| Formula | Symmetry | Method | Result |
|---|---|---|---|
| red-phase sodium cobalt phosphate | P2<sub>1</sub>/c, no. 14 | r2SCAN+U | shortest P–O distance 1.52 Å; shortest Co–O distance 1.97 Å; shortest Na–O distance 2.34 Å |
| Pd<sub>4</sub>VHf<sub>2</sub>As<sub>4</sub> | Pm, no. 6 | r2SCAN | μ_V 1.69 μB |
| PdRh<sub>3</sub>Ti<sub>8</sub> | P4/mmm, no. 123 | r2SCAN | (ρλ)_max (worst transport axis) 33.5 ×10⁻¹⁶ Ω m² |
| Cs2AlPu3O12 | R-3m | r2SCAN | m<sub>e</sub>* (DOS) 2.6 mₑ; effective density of states at the conduction band edge at 300 K 1e+20 cm^-3; splitting between the lowest CB and the next like-spin CB 0.05 eV; spin splitting between the conduction band edges 0.32 eV; m<sub>h</sub>* 39 mₑ; effective hole mass for density of states calculations 17 mₑ |